{"formula": "α-cristobalite SiO2(101) with 4.9 Q³ silanols per nm²", "case": "(cyclopentadienyl)tris(dimethylamido)hafnium adsorbed, in-plane cell area 1.63 nm²", "xc": "HSE06-D3(BJ)//r2SCAN+rVV10", "remark": "not checked against measurements", "molecular adsorption energy (negative if bound) [eV]": -1.18}
{"formula": "2×1 reconstruction of the Si0.5Ge0.5 (100) surface terminated with one chlorine per dimerized atom", "case": "Si3H8 adsorbed, in-plane cell area 1.22 nm²", "xc": "HSE06-D3(BJ)//r2SCAN+rVV10", "remark": "not checked against measurements; one random arrangement of the alloy", "molecular adsorption energy (negative if bound) [eV]": -0.43}